First-principles data

At the PBEsol on rescaled r2SCAN geometries level, diffusion of interstitial Br in AlRu in Pm$\bar{3}$m (remark: not checked against measurements; the small cell strains the interstitial, raising its energy; the small cell strains the saddle, raising its energy) shows an activation barrier for 3D migration neglecting zero-point vibrational energy of 1.03 eV and a ZPE-corrected 3D migration barrier (ZPE from r2SCAN) of 1.01 eV.
According to r²SCAN, diffusion of interstitial F in IrSi in Pnma (in its equilibrium configuration F kicks out a host Si atom and occupies its site) (remark: not checked against measurements; one hop wasn't confirmed by a DFT saddle, so a barrier may be higher) has an activation barrier for 3D migration neglecting zero-point vibrational energy of 1.36 eV and a zero-point-corrected energy barrier to three-dimensional migration of 1.33 eV.
According to PBEsol on rescaled r2SCAN geometries, diffusion of interstitial Ar in ZrN in Fm$\bar{3}$m (in its equilibrium configuration Ar kicks out a host N atom and occupies its site) (remark: not checked against measurements; the small cell strains the interstitial, raising its energy; the small cell strains the saddle, raising its energy) has an activation barrier for 3D migration neglecting zero-point vibrational energy of 1.35 eV and a ZPE-corrected 3D migration barrier (ZPE from r2SCAN) of 1.34 eV.
According to PBEsol on rescaled r2SCAN geometries, diffusion of interstitial He in Ta$_2$N in P$\bar{3}$1m (remark: not checked against measurements; reaching this path from the most stable site may cost more) has an activation barrier for 3D migration neglecting zero-point vibrational energy of 0.68 eV and a ZPE-corrected 3D migration barrier (ZPE from r2SCAN) of 0.66 eV.